Calculated properties

Sc3Sb2Se in #71
functional: r2SCAN
longest distance from Se to its first shell of neighbours: 2.885 Å

HgAlPSe in R3m
functional: PBEsol
mean electron effective mass: 0.06 electron masses

BaCaZnAg in #38
functional: PET-OMAD-S (machine-learned potential)
remark: without LO-TO splitting
highest zone-center phonon frequency: 149 cm⁻¹

Na3TaS4 in #215
functional: PBEsol
formation energy: -1.07 eV per atom

BaZn2GeGa in #107
functional: PBEsol
resistivity at 300 K: 24.5 μΩ cm

In2Al2N3P in #156
functional: HSE06
density of states within about 0.2 eV of the Fermi level: 0.082 states/eV per atom

Cs2Cd2SSe2 in C2/m
functional: HSE06
calculated smallest direct gap: 2.328 eV

h-BN, initial space group P63/mmc
functional: RPA@r2SCAN
formation energy: -1.30 eV per atom
lab value: formation enthalpy -254 kJ/mol (hexagonal (graphite-like))

La2YHf in Pmmm
functional: r2SCAN
volume: 31.4 Å³ per atom

CdZn3O4 in #215
functional: HLE17
mean electron effective mass: 0.25 electron masses

TaPt5 in C2/m, -1.5% biaxial strain in the (001) plane
functional: HSE06
volume: 15.2 Å³ per atom

PtSnTe3S in #156, +1% strain applied along the [11-20] axis
functional: r2SCAN+D3(BJ)
lowest optical phonon at the zone centre (negative if imaginary): 27.19 cm⁻¹

YNiBi in #194
functional: PET-OMat-S (machine-learned potential)
shear modulus (Hill average): 21.72 GPa
Young's modulus (Hill average): 59.52 GPa
elastic constant C11: 124.3 GPa
elastic constant C12: 104.2 GPa
elastic constant C13: 52.01 GPa
elastic constant C33: 78.02 GPa

HfZr2C in #65
functional: PBEsol
volume: 18.1 Å³ per atom

Ge2N2O in #36
functional: HSE06+BSE
refractive index at 589 nm with excitons: 2.026
lab value: Ge2N2O (phase not stated): refractive index 1.8 (film, GeO2 layer nitrided by long ammonia anneal)

SrCa2P2 in #164
functional: PBEsol
bulk modulus: 44 GPa

CsKBe2Br6 in Cm
functional: HSE06
calculated band gap: 5.60 eV

Ta4CO3 in #221
functional: HSE06
density of states within about 0.4 eV of the Fermi level: 0.426 states/eV per atom

Ca4Cd4Si3Ge in #107
functional: HSE06
formation energy: -0.36 eV per atom

BiSbIn2O6 in Pmn21, +2% uniaxial strain along [001]
functional: WC
calculated smallest direct gap: 1.956 eV

BBr3 in #176, pressure: 1 GPa
functional: PBEsol+D3
remark: without LO-TO splitting
highest zone-center phonon frequency: 793 cm⁻¹

CoVO3 in #63
functional: r2SCAN
lowest optical phonon at the zone centre (negative if imaginary): 72.57 cm⁻¹

Rb2HgTe in #225
functional: PET-OMat-S+D3(BJ) (machine-learned potential)
lowest optical phonon at the zone centre (negative if imaginary): 38.49 cm⁻¹

Sr4CdO5 in #139
functional: r2SCAN+D4
remark: doubtful
hole mass (harmonic mean over directions): 2.673 m_e